Calculations on near-interface N_O in a-SiO$_{2}$/a-InGaZnO$_{4}$ (model 2) (depth in a-InGaZnO$_{4}$ = 1.5 Å, relative to interface 1) with HSE06 hybrid DFT (remark: one site in one model; a metastable level; a nearby site is lower; a lower state of another sort isn't counted; includes a wider rearrangement of the stack; an unsure charge correction; this method missed its lab check) yield a (+3/+2) charge transition level above the VBM of amorphous InGaZnO$_{4}$ of 1.16 eV.